Simulation summary

Ca on Al's site next to Ca on Al's site in wurtzite AlN (P63mc) (charge -1, spin 1/2, about Cs symmetry, nucleus: Al with 4 N at 1.84 to 1.91 Å, 2.99 Å from the atom with the most spin) was studied in PBEsol on HSE06 geometries, where its quadrupole coupling constant C_Q(²⁷Al) equals -3.88 MHz and its net unpaired spin inside the atomic Voronoi polyhedron equals -0.001 electrons. A nearest-neighbor C_O–Si_Al pair in sapphire (aluminium oxide) (charge 0, spin 1/2, about C1 symmetry, nucleus: Al with 5 O at 1.87 to 2.05 Å and 1 C at 2.04 Å, 2.04 Å from the atom with the most spin) was studied in hybrid DFT (HSE06), where its quadrupole coupling constant C_Q(²⁷Al) equals -6.13 MHz, its nuclear quadrupole coupling asymmetry η equals 0.29, its net unpaired spin inside the atomic Voronoi polyhedron equals 0.037 electrons, its site-projected net spin of s character (PAW sphere) equals 0.008 electrons, its spin-up minus spin-down p occupation in the atom's PAW sphere equals 0.013 electrons and its d contribution to the site's PAW-sphere spin magnetisation equals 0.007 electrons.